With rev-vdW-DF2, we obtain for 5-atom iridium cluster on an unsupported MoS₂ monolayer with one out of 16 upper-layer S atoms missing (best structure from the search, no reaction with the substrate) (remark: the same calculation in r2SCAN+rVV10 missed its lab check; each separated part has a vacancy of its own; rests on an intact structure that is metastable against reacting with the surface) an energy gain per atom on clustering of isolated adatoms (positive if clustering is favourable) of -0.09 eV, a binding energy of one atom to the rest of the adsorbed cluster, relative to an isolated adatom (positive if bound) of -0.79 eV and a reaction energy for dissociation into adsorbed fragments of 3 and 2 atoms of 0.46 eV.

Calculations on the reaction [C2F3O2]* + Ru(EtCp)2 → EtCp* + [C2F3O2]Ru(EtCp) (Ru(EtCp)2 = bis(ethylcyclopentadienyl)ruthenium) at a full inhibitor layer of CF3COOH (bound by CF3COOH + NH2* → C2O2F3* + NH3; 3.4 per nm²), less one molecule per cell, on amorphous Si₃N₄, surface groups: 4.3 NH₂/nm² + 4.3 NH/nm² (1.16 nm² surface unit cell, gas-phase pressure of 10 Pa) with transition-state theory on HSE06-D3(BJ)//r²SCAN+rVV10 (remark: not checked against measurements; from a constrained structure, not a true saddle; its edge-sharing tetrahedra may be unusually reactive; one patch of a glass that a learned potential made; the slab has a lower form; with estimated vibrations) yield a log k (base 10, k in s⁻¹) for the surface reaction from the adsorbed state at 250 °C of -37.8.

Calculations on a surface O atom (bonded to Si, and to Ga of the adsorbate; 0.3 Å below the adsorbate-free surface's top heavy atom) beside the adsorbed product of the step O-GaEt2* + H2O → O-GaEt(OH)* + C2H6 (earlier: GaEt3 binds at O-H and loses Et as C2H6) on hydroxylated α-cristobalite SiO₂(101) (single silanols, 4.9 OH/nm²) (θ = 0.61 nm⁻²) with r²SCAN+rVV10 (remark: the product may have lower forms) yield a bond distance R(O–Si) of 1.59 Å and a r(O_surf–Ga_ads) of 1.81 Å.

Calculations on a Cl atom (bonded to Al and 2 Ru of the surface; one of 2 alike) of reacted GaCl3 (split into ClGa (on Ru) and 2 × Cl (on Al and Ru)) on bare RuAl(110) surface (θ = 1.00 nm⁻²) with PBEsol ΔSCF on r²SCAN+rVV10 geometries (remark: its lab check passed, but had no case like this; other products may be lower) yield a BE(Cl 2p3/2) relative to the Fermi edge with single-line experimental calibration of 198.98 eV.

Calculations on the reaction Si-H + NH3 → Si-NH2 + H2 of one molecule with one Si-H bond in hydrogenated amorphous silicon carbonitride (a-SiCN:H, 21 at.% H, Si₄₆N₃₂C₂₆H₂₈ cell) (at one 1.48 Å bond picked as typical, with the attacked Si bonded to 1 H, 1 N and 2 C, and the leaving H to 1 Si, in the product) with r²SCAN+rVV10 (remark: the glass is a bond-switching model) yield a QTAIM charge of the attacked Si center of 2.91 e and a QTAIM charge of the molecule's N atom of -1.64 e.

Calculations on an O atom (neighbours Ga at 1.89 Å (which has 5 O), In at 2.16 Å (6 O), In at 2.26 Å (6 O), In at 2.33 Å (6 O)) in amorphous In-Ga-Zn oxide (In:Ga:Zn = 10:1:1) (defect-free, quenched sample 3) with r²SCAN (remark: not checked against measurements; a learned potential made the glass) yield a ΔE_B(O 1s, initial state) with respect to the pristine-film O average of 0.02 eV.

With r²SCAN+rVV10, we obtain for vacancy-compensated Er-doped Pca2₁ HfO₂, Er on 6.25% of cation sites and vacancies on 1.56% of O sites ((111) growth plane, 0% biaxial strain, disorder represented by a single quasi-random Hf₃₀Er₂O₆₃ supercell) (remark: not checked against measurements) a mean strain-clamped static permittivity, electronic plus ionic of 20.9, an out-of-plane static relative permittivity of the film, strain-clamped of 20.7, an ε_∞ (mean) of 4.67, an ε_a at fixed strain (static, long axis) of 18.6, an ε_b at fixed strain (static) of 22.3 and a low-frequency dielectric constant along [001], the polar axis, at constant strain of 22.0.

With TASK on r²SCAN geometries, we obtain for InGaZnO₄:Sb (R3m, 11.1% substitution on the Zn site, [Sb] = 1.4×10²¹ cm⁻³) (crystal with separate Ga and Zn layers, neutral dopants in a periodic supercell, undoped r2SCAN lattice parameters, without SOC) (remark: the same calculation in HSE06 missed its lab check) a BM shift (undoped host, RBA, same electron density n) of 1.265 eV, a Drude effective mass of the dopant-free host with as many conduction electrons, modelled with rigid bands of 0.476 m0 and an unscreened free-carrier plasma energy from rigid filling of the undoped host's conduction bands to the same electron concentration of 1.99 eV.

Calculations on a phosphorus-for-nitrogen substitution (PN) in ScAl₇N₈ in Cm, no. 8 (atomically ordered alloy, substitution at the 2a Wyckoff site, 4 neighbouring Al atoms, average site–Al distance 1.94 Å) with DD-RSH-CAM yield a d_min(P–N), q = +6 of 1.68 Å, an off-center displacement of P (charge state +6) of 1.62 Å, a d_min(P–N), q = +2 of 1.84 Å, an off-center displacement of P (charge state +2) of 0.37 Å, a d_min(P–Al), q = +1 of 2.26 Å and an off-center displacement of P (charge state +1) of 0.05 Å.

With PBEsol, we obtain for MoSi₂ in I4/mmm, no. 139 (C11b phase, tensile loading in the [001] direction at a fixed hydrostatic pressure of −2 GPa, remaining stresses relaxed, stress and strain measured from the hydrostatically loaded crystal) a true stress at 1% tensile strain of 4.56 GPa, a true stress at 2.5% tensile strain of 10.7 GPa, a true stress at 5% tensile strain of 19.0 GPa and a true stress at 7.5% tensile strain of 24.9 GPa.

Calculations on gaseous CClBr3 (name: tribromochloromethane) with ωB97M-V//ωB97X-D3(BJ) (remark: not checked against measurements) yield an EA_v of 0.41 eV, an electron affinity (adiabatic) of 1.45 eV and an anion VDE of 2.92 eV.

With PBEsol (partly with r²SCAN force constants) + T-matrix and Boltzmann transport, we obtain for a gallium-for-boron substitution (GaB) in BN in F-43m, no. 216 (uncharged) (remark: the same calculation in r2SCAN missed its lab check) a defect concentration for a 10% reduction in lattice thermal conductivity at 300 K of 2.9e+18 cm^-3 and a defect concentration for a 50% reduction in lattice thermal conductivity at 300 K of 6.2e+19 cm^-3.

Calculations on Li₂RhIn in F-43m, no. 216 with RPBE yield a lattice constant a of 6.386 Å.

With PBEsol, we obtain for polar orthorhombic (Pca21) HfO2 with Ba on 9.38% of the cation sites and compensating vacancies on 4.69% of the O sites (stress-free, one quasi-random Hf29Ba3O61 cell, lowest unconstrained path found for polarization reversal in 32 formula units) (remark: not checked against measurements; a more distorted form of the stress-free polar phase is lower) an energy barrier for polarization reversal of 3.2 meV per formula unit.

Calculations on tetragonal (P42/nmc) ZrO2 with Sr on 3.12% of the cation sites and Ta on 6.25% of the cation sites (stress-free, one quasi-random Zr29Ta2SrO64 cell) with r²SCAN+rVV10 yield a mean q_B(Ta) of 3.00 e, a mean q_B(Zr) of 2.70 e, a mean q_B(Sr) of 1.59 e and a mean q_B(O) of -1.34 e.

With rev-vdW-DF2, we obtain for C₂H₅(a) → C₂H₄(a) + H(a) on Ti₅Si₃(0001)-Si/Ti (remark: the program warned about an electronic state; the barrier may be too low, as DFT didn't follow the whole path) a length of the breaking C-H bond in the transition state of 1.83 Å, an imaginary frequency of the transition state (magnitude, rigid slab) of 610 cm^-1 and a zero-point vibrational energy correction to the forward reaction barrier of -0.17 eV.

Calculations on CH₃CH₂NHCH₃(a) → CH₃CHNHCH₃(a) + H(a) on the Ru(0001) facet with r²SCAN+rVV10//rev-vdW-DF2 (remark: not checked against measurements) yield a ΔE_r (each adsorbed species calculated separately) of -0.42 eV.

Calculations on H2S adsorbed on fluorinated monoclinic ZrO2(001), with 7.5 bridging F per nm² (coverage 0.93 per nm², intact) with r²SCAN+rVV10 (remark: not checked against measurements) yield an E_ad (negative values indicate attraction to the surface) of -0.87 eV.

Calculations on the NH₃-assisted Zr-O hydrolysis step in aqueous etching of ZrO₂ (modeled by the Zr(OH)₃-OZr(OH)₃ cluster) (3 additional explicit water molecules, 1 M etchant, hydrolysis) with ωB97M-V/C-PCM//B3LYP-D4 (remark: this method missed its lab check; the change with temperature is unreliable; rough, as its top isn't a saddle; the metal has fewer neighbors than in many solids, so may react far more easily than its film; the metal may hold too few waters; ωB97M-V's barriers on metals are below measured ones; forms with a further bridge, which can be much lower, were left out) yield a log₁₀(k_TST/s⁻¹) per bond (80 °C, [etchant] = 1 M) of 1.3.

Calculations on CF₂O(a) → CFO(a) + F(a) on the Cu(111) facet with RPBE//rev-vdW-DF2 (remark: not checked against measurements) yield a ΔE_r (each adsorbed species calculated separately) of 0.18 eV.

With PBE0-D3(BJ)//ωB97X-D3(BJ), we obtain for gaseous IrCp(CO)(PH3) (name: carbonyl(cyclopentadienyl)(phosphine)iridium) (remark: not checked against measurements; the ion is at best metastable) an anion VDE of 1.04 eV.

Calculations on gaseous SbI with PBE0-D3(BJ) yield a permanent dipole moment of 1.40 D, an E_HOMO of -6.26 eV, a calculated HOMO–LUMO gap of 3.21 eV, a ZPE of 1.3 kJ/mol, a standard molar entropy at 298 K of 268 J/(mol K) and a harmonic wavenumber of the most intense infrared absorption of 211 cm^-1.

With rev-vdW-DF2, we obtain for cyclo[CCCH2CH2CCCH2CH] adsorbed on Ir(211) (remark: this method missed its lab check) a formation energy (reference species: CH₄(g), H₂(g)) of 6.71 eV.

Calculations on the gas-phase ion-pair formation e⁻ + Mo(Me-amd) → Mo⁺ + Me-amd⁻ + e⁻ (Me-amd: N,N'-dimethylacetamidinato) with CCSD(T)//ωB97X-D3(BJ) (remark: not checked against measurements) yield a minimum energy thermochemically required for the reaction at 0 K of 8.09 eV.

With CCSD(T)//ωB97X-D3(BJ), we obtain for gaseous Te(NMe2)(OH) (name: (dimethylamido)(hydroxo)tellurium) (remark: not checked against measurements) a VIE of 8.18 eV, an AIE of 7.57 eV, an electron affinity (adiabatic) of 0.64 eV and an anion VDE of 1.84 eV.

With ωB97M-V//ωB97X-D3(BJ), we obtain for gaseous GeMe3(OCH2CF3) (name: trimethyl(2,2,2-trifluoroethoxy)germane) (remark: the ion is at best metastable) a Ge 4p character of the excess-electron orbital in the relaxed anion of 41 %, a Ge 4s character of the excess-electron orbital in the relaxed anion of 16 %, a C 2p character of the excess-electron orbital in the relaxed anion of 12 %, an O 2p character of the excess-electron orbital in the relaxed anion of 11 %, a H 1s character of the excess-electron orbital in the relaxed anion of 7 % and a C 2s character of the excess-electron orbital in the relaxed anion of 4 %.

With r²SCAN+rVV10, we obtain for one Ru atom on free-standing monolayer 1H-MoS2 with one S vacancy in the upper face, at 2% biaxial tension (where it lands from above, in a periodic sheet of 80 atoms) an absolute HOMO level on the vacuum scale, atom side of -5.45 eV and a LUMO energy relative to the vacuum level on the atom's side of -4.59 eV.

With LDA, we obtain for a perovskite (SrTiO₃)_8 cell with 1 O missing and Ga occupying 2 of the Ti positions (most stable configuration found, fully relaxed cell, orthorhombic Pmm2) (remark: not checked against measurements) a calculated band gap E_g of 1.86 eV.

With PBE0-D3(BJ), we obtain for the gas-phase reaction SiMe3(NHEt) → SiMe3(NH2) + C2H4 a size of the imaginary frequency along the reaction coordinate at the transition state of 942 cm^-1, a C-H distance of the breaking bond at the TS of 1.760 Å, a N-C distance of the breaking bond at the TS of 1.575 Å and a forming N-H bond length in the transition state of 1.130 Å.

With r²SCAN+rVV10, we obtain for the reaction Ga(CH3)3(g) + H* → Ga(CH3)2* + CH4(g) (exchange with a surface group; the two bonds swap partners) at a surface Si atom on H-terminated Si(110) (simulation box cross-sectional area: 1.25 nm2) a zero-point vibrational energy (ZPVE) correction to the barrier from the adsorbed state of -0.01 eV, a change in zero-point energy from the separated reactants to the transition state of 0.03 eV, a ΔE_ZPE for reactant adsorption before reaction of 0.04 eV and a zero-point contribution to the reaction energy, with reactants and products each at infinite separation of 0.09 eV.

With LAK on r²SCAN geometries, we obtain for an O atom (bonded to 1 In and 3 Zn at 1.95 to 2.14 Å) in amorphous mixed oxide of indium, gallium and zinc in the atomic proportions 5:1:6 (defect-free quenched configuration #4) (remark: such values missed their lab check; a learned potential made the glass) a C_Q(¹⁷O) of -2.37 MHz.

Calculations on an O atom (bonded to 1 In, 1 Ga and 1 Zn; 3.50 Å from the defect) at interstitial H (charge +1; as a hydroxyl; nearest metals Ga at 2.3 Å, In at 2.8 Å, In at 2.9 Å, In at 3.2 Å and In at 3.3 Å) in reduced-density amorphous InGaZnO₄ (ρ = 5.53 g cm⁻³) with r²SCAN (remark: not checked against measurements; a learned potential made the glass; without the cell's charged background, about 0.2 eV higher per unit of positive charge; with the core hole its sign may differ) yield a ΔE_B(O 1s, initial state) with respect to the pristine-film O average of -0.32 eV and an initial-state O 1s core-level binding energy shift relative to the same atom in the defect-free structure of 0.11 eV.